* bare Cu(100) substrate, ordered monolayer of C6H6O (R-OH → RO* + ½ H2, R = phenyl), molecular coverage 3.94 nm⁻², 2 per periodic cell: optB88-vdW on rev-vdW-DF2 geometries (remark: not checked against measurements; noisy by about 0.05 eV) bare-surface work function Φ0 4.83 eV
* bare Al(111), ordered monolayer of the thiol C10H5F17S (R-SH → RS* + ½ H2, R = 1H,1H,2H,2H-perfluorodecyl), 2.9 molecules per nm², 1 per cell: optB88-vdW on rev-vdW-DF2 geometries (remark: not checked against measurements; noisy by about 0.05 eV) bare-surface work function Φ0 4.20 eV
* clean NiAl(110) surface, ordered monolayer of the phosphonic acid C12H27O3P (R-PO(OH)2 → RPO3* + H2, R = dodecyl), molecular coverage 4.33 nm⁻², 1 per periodic cell: optB88-vdW on rev-vdW-DF2 geometries (remark: not checked against measurements; noisy by about 0.05 eV) bare-surface work function Φ0 4.92 eV
* bare Ir(111), ordered monolayer of the thiol C11H25NS (R-SH → RS* + ½ H2, R = 11-aminoundecyl), 3.93 molecules per nm², 1 per cell: optB88-vdW on rev-vdW-DF2 geometries (remark: not checked against measurements; noisy by about 0.05 eV) bare-surface work function Φ0 5.76 eV
* clean RuO2(110) surface, ordered monolayer of the phosphonic acid C12H27O3P (R-PO(OH)2 → RPO3H* + H*, R = dodecyl, H* on a surface anion), molecular coverage 5.1 nm⁻², 2 per periodic cell: BEEF-vdW on rev-vdW-DF2 geometries (remark: not checked against measurements; r2SCAN+rVV10's magnetism here may be an artefact) bare-surface work function Φ0 5.78 eV
* bare Ti(0001) substrate, ordered monolayer of the thiol C10H5F17S (R-SH → RS* + ½ H2, R = 1H,1H,2H,2H-perfluorodecyl), molecular coverage 2.69 nm⁻², 1 per periodic cell: BEEF-vdW on rev-vdW-DF2 geometries (remark: not checked against measurements; r2SCAN+rVV10's magnetism here may be an artefact) bare-surface work function Φ0 4.53 eV
* bare Pt(111), ordered monolayer of the sulfonic acid C18H38O3S (R-SO3H → RSO3* + ½ H2, R = octadecyl), 5 molecules per nm², 1 per cell: BEEF-vdW on rev-vdW-DF2 geometries (remark: not checked against measurements) bare-surface work function Φ0 5.92 eV
* clean RuAl(110) surface, ordered monolayer of the phosphonic acid C11H26NO3P (R-PO(OH)2 → RPO3H* + ½ H2, R = 11-aminoundecyl), molecular coverage 3.99 nm⁻², 1 per periodic cell: optB88-vdW on rev-vdW-DF2 geometries (remark: not checked against measurements; r2SCAN+rVV10's magnetism here may be an artefact; noisy by about 0.05 eV) bare-surface work function Φ0 4.91 eV
* bare W(110) substrate, ordered monolayer of the carboxylic acid C7HF5O2 (R-COOH → RCOO* + ½ H2, R = pentafluorophenyl), molecular coverage 2.83 nm⁻², 1 per periodic cell: rev-vdW-DF2 (remark: not checked against measurements) bare-surface work function Φ0 5.09 eV
* bare Ag(111), ordered monolayer of the thiol C11H25NS (R-SH → RS* + ½ H2, R = 11-aminoundecyl), 3.97 molecules per nm², 2 per cell: r2SCAN+rVV10 on rev-vdW-DF2 geometries (remark: not checked against measurements) bare-surface work function Φ0 4.55 eV